r²SCAN gives Zn12Er in I4/mmm a superconducting transition temperature for μ* = 0.10 without 4f moments of 0.00 K and a superconducting transition temperature for μ* = 0.16 without 4f moments of 0.00 K. r²SCAN gives TlPdSm in P-62m a superconducting transition temperature for μ* = 0.10 without 4f moments of 1.1 K and a superconducting transition temperature for μ* = 0.16 without 4f moments of 0.33 K. r²SCAN gives Ga8Ir3Er3 in Immm a superconducting transition temperature for μ* = 0.10 without 4f moments of 1.6 K and a superconducting transition temperature for μ* = 0.16 without 4f moments of 0.45 K. r²SCAN gives SnZn5Nd2 in Cmcm a superconducting transition temperature for μ* = 0.10 without 4f moments of 0.64 K and a superconducting transition temperature for μ* = 0.16 without 4f moments of 0.11 K. r²SCAN predicts that In2NiDy in Cmcm has a superconducting transition temperature for μ* = 0.10 without 4f moments of 0.00 K and a superconducting transition temperature for μ* = 0.16 without 4f moments of 0.00 K. r²SCAN predicts that Ni2Dy5Sb in I4/mcm has a superconducting transition temperature for μ* = 0.10 without 4f moments of 2.5 K and a superconducting transition temperature for μ* = 0.16 without 4f moments of 1.3 K. r²SCAN gives Rh2HoB2C in I4/mmm a superconducting transition temperature for μ* = 0.10 without 4f moments of 0.96 K and a superconducting transition temperature for μ* = 0.16 without 4f moments of 0.16 K. r²SCAN gives DyOsB2 in Pnma a superconducting transition temperature for μ* = 0.10 without 4f moments of 5.6 K and a superconducting transition temperature for μ* = 0.16 without 4f moments of 2.4 K.